Computed values

According to HSE12s, the point defect Cd_Y in SrYF₅ (space group C2/c, no. 15) (1 in 4) has a calculated widest DOS gap near the Fermi level EF of 4.880 eV, a calculated energy separation between the highest filled and lowest empty states of 3.977 eV, a net magnetic moment of the simulation cell (spin only) of 1 μ_B and a largest on-site spin moment of 0.491 μ_B.
At the DFT-r2SCAN level, Mg₂Cd₂SeTe₃ (space group R3m, no. 160) shows a calculated widest DOS gap near the Fermi level EF of 1.678 eV and a calculated energy separation between the highest filled and lowest empty states of 1.678 eV.
According to DFT-PBEsol, Ti substituting for Ga in rock-salt GaN (space group Fm-3m) (1 in 27) has a calculated widest DOS gap near the Fermi level EF of 0.743 eV and a calculated energy separation between the highest filled and lowest empty states of 0.000 eV. As measured, undoped GaN (phase not stated) has a band gap of 3.4 eV (direct, approximate).
According to optB88-vdW, the point defect Bi_P in chalcopyrite-type CuPN₂ (1 in 8) (remark: doubtful) has a calculated widest DOS gap near the Fermi level EF of 1.238 eV.
At the r2SCAN-L level, the point defect Te_P in Ga₃AlP₂Sb₂ (space group C2, no. 5) (1 in 8) shows a calculated widest DOS gap near the Fermi level EF of 1.026 eV and a calculated energy separation between the highest filled and lowest empty states of 0.000 eV.
According to HISS, the point defect Au_Zn in MgHg₂ZnS₄ (space group R3m, no. 160) (1 in 4) has a calculated widest DOS gap near the Fermi level EF of 0.874 eV, a calculated energy separation between the highest filled and lowest empty states of 0.459 eV and a largest on-site spin moment of 0.340 μ_B.
According to DFT-HSE06, the point defect Hf_Zn in ilmenite-type ZnGeO₃ (1 in 8) has a calculated widest DOS gap near the Fermi level EF of 2.602 eV and a calculated energy separation between the highest filled and lowest empty states of 1.939 eV.
According to DFT-HSE06, Cd₃AsCl₂Br (space group Pm, no. 6) has a calculated widest DOS gap near the Fermi level EF of 1.661 eV and a calculated energy separation between the highest filled and lowest empty states of 1.661 eV.
At the DFT-HSE06 level, P substituting for S (site 3 of 3) in Zn5S3Te2 (space group R3m) (1 in 12) shows a calculated widest DOS gap near the Fermi level EF of 1.441 eV and a calculated energy separation between the highest filled and lowest empty states of 0.000 eV.
At the DFT-PBEsol level, the point defect Na_In in InGaZnO₄ (space group R3m, no. 160) (1 in 7) shows a calculated widest DOS gap near the Fermi level EF of 1.471 eV and a calculated energy separation between the highest filled and lowest empty states of 0.000 eV. As measured, undoped InGaZnO4 (R-3m) has a band gap of 3.5 eV (single crystal).
At the DFT-r2SCAN level, Hg₂Zn₂STe₃ (space group Cm, no. 8) shows a calculated widest DOS gap near the Fermi level EF of 0.207 eV and a calculated energy separation between the highest filled and lowest empty states of 0.207 eV.
At the DFT-HSE06 level, Na₂BeGeAs₂ (space group P3m1, no. 156) shows a calculated widest DOS gap near the Fermi level EF of 1.653 eV and a calculated energy separation between the highest filled and lowest empty states of 1.653 eV.